First-principles data

We ran r²SCAN on GaAl3N4 (P-4m2) (-3.6% biaxial strain in the (110) plane) and found that its perpendicular strain ε_⊥ along the (110) normal is 3.519 %.

We ran GGA-PBE on Li3PS4 (I-42m) (under biaxial strain of +1.5% in the (110) plane) and found that its perpendicular strain ε_⊥ along the (110) normal is -1.343 %.

When NbK3O8 (I-42m) (under biaxial strain of +2% in the (110) plane) is calculated with GGA-PBEsol, the perpendicular strain ε_⊥ along the (110) normal is -1.627 %.

We ran GGA-PBE on MoVC2 (P4/mmm) (under biaxial strain of +2.25% in the (110) plane) and found that its perpendicular strain ε_⊥ along the (110) normal is -0.983 %.